orthorhombic Sr3Ga2Si2 in No. 71; r2SCAN; average Bader volume of Sr: 21.4 Å^3; average Bader volume of Ga: 25.2 Å^3; average Bader volume of Si: 37.0 Å^3
BaNiIrGe2 in I-4m2; r2SCAN; average Bader volume of Ba: 26.5 Å^3; average Bader volume of Ni: 13.8 Å^3; average Bader volume of Ir: 22.6 Å^3; average Bader volume of Ge: 21.0 Å^3
Sc6SbSe4 in Cmcm; r2SCAN; average Bader volume of Sc: 13.2 Å^3; average Bader volume of Sb: 39.9 Å^3; average Bader volume of Se: 29.1 Å^3
rhombohedral KPd2Se3 in No. 166; r²SCAN+rVV10; average Bader volume of K: 21.8 Å^3; average Bader volume of Pd: 18.8 Å^3; average Bader volume of Se: 29.4 Å^3
monoclinic IrPd2Ga8 in No. 12; r2SCAN; average Bader volume of Ir: 22.1 Å^3; average Bader volume of Pd: 18.7 Å^3; average Bader volume of Ga: 15.1 Å^3
C3H15Mo3N3S4 in P-1; r²SCAN+rVV10; average Bader volume of N: 12.4 Å^3; average Bader volume of H: 5.5 Å^3; average Bader volume of Mo: 12.9 Å^3; average Bader volume of C: 9.3 Å^3; average Bader volume of S: 28.7 Å^3
triclinic Pd5Pt2Au2 in No. 2; r2SCAN; average Bader volume of Pd: 14.7 Å^3; average Bader volume of Pt: 16.8 Å^3; average Bader volume of Au: 16.6 Å^3
tetragonal FeNi9Sn2 in No. 123; r2SCAN; average Bader volume of Fe: 10.2 Å^3; average Bader volume of Ni: 11.6 Å^3; average Bader volume of Sn: 14.8 Å^3
Sr2Ca2Zn3 in R-3m; r2SCAN; average Bader volume of Sr: 26.6 Å^3; average Bader volume of Ca: 17.0 Å^3; average Bader volume of Zn: 42.4 Å^3
rhombohedral Y2Cu12Al5 in No. 166; r2SCAN; average Bader volume of Y: 15.3 Å^3; average Bader volume of Cu: 15.8 Å^3; average Bader volume of Al: 9.8 Å^3
tetragonal La2SnBi4 in No. 139; r²SCAN+rVV10; average Bader volume of La: 24.6 Å^3; average Bader volume of Sn: 29.1 Å^3; average Bader volume of Bi: 37.9 Å^3
monoclinic Tl2PuI2Br4 in No. 12; r²SCAN+U; average Bader volume of Tl: 35.1 Å^3; average Bader volume of Pu: 19.8 Å^3; average Bader volume of I: 49.3 Å^3; average Bader volume of Br: 39.4 Å^3
hexagonal Hf5PdSb3 in No. 193; r2SCAN; average Bader volume of Hf: 16.0 Å^3; average Bader volume of Pd: 21.0 Å^3; average Bader volume of Sb: 27.9 Å^3
monoclinic SrCu2In2 in No. 12; r2SCAN; average Bader volume of Sr: 20.2 Å^3; average Bader volume of Cu: 18.5 Å^3; average Bader volume of In: 27.9 Å^3
triclinic C12H10N2O4S in No. 2; r²SCAN+rVV10; average Bader volume of C: 10.6 Å^3; average Bader volume of H: 5.9 Å^3; average Bader volume of O: 17.7 Å^3; average Bader volume of N: 10.3 Å^3; average Bader volume of S: 5.7 Å^3
tetragonal RbNa2PO4 in No. 121; r2SCAN; average Bader volume of Rb: 24.1 Å^3; average Bader volume of Na: 9.0 Å^3; average Bader volume of P: 2.9 Å^3; average Bader volume of O: 17.8 Å^3
monoclinic C12H16Cl4N2Pd in No. 12; r²SCAN+rVV10; average Bader volume of N: 13.4 Å^3; average Bader volume of H: 5.9 Å^3; average Bader volume of Pd: 18.5 Å^3; average Bader volume of C: 9.8 Å^3; average Bader volume of Cl: 31.0 Å^3
tetragonal V2ZnAl in No. 123; r2SCAN; average Bader volume of V: 13.1 Å^3; average Bader volume of Zn: 16.0 Å^3; average Bader volume of Al: 14.9 Å^3
rhombohedral BaPtAg2 in No. 160; r2SCAN; average Bader volume of Ba: 28.9 Å^3; average Bader volume of Pt: 27.9 Å^3; average Bader volume of Ag: 23.4 Å^3
monoclinic Pd8Cu2In in No. 12; r2SCAN; average Bader volume of Pd: 15.6 Å^3; average Bader volume of Cu: 11.4 Å^3; average Bader volume of In: 14.1 Å^3
monoclinic C16H17NO in No. 7; r²SCAN+rVV10; average Bader volume of C: 10.2 Å^3; average Bader volume of H: 6.3 Å^3; average Bader volume of O: 16.5 Å^3; average Bader volume of N: 13.0 Å^3
triclinic RbFeSi3O8 in No. 2; r²SCAN+U; average Bader volume of Rb: 26.8 Å^3; average Bader volume of Fe: 9.8 Å^3; average Bader volume of Si: 2.8 Å^3; average Bader volume of O: 18.5 Å^3
trigonal AgV2S4 in No. 156; r²SCAN+rVV10; average Bader volume of Ag: 18.8 Å^3; average Bader volume of V: 9.1 Å^3; average Bader volume of S: 20.5 Å^3
monoclinic NaMoSi2O6 in No. 15; r²SCAN+U; average Bader volume of Na: 7.2 Å^3; average Bader volume of Mo: 12.9 Å^3; average Bader volume of Si: 2.9 Å^3; average Bader volume of O: 14.2 Å^3